Computed values

With vdW-DF-C09, we obtain for cotunnite-type CaF$_{2}$ an enthalpy of formation of -4.2 eV/atom. Experiment gives CaF2 (Fm-3m) a formation enthalpy of -1219.6 kJ/mol.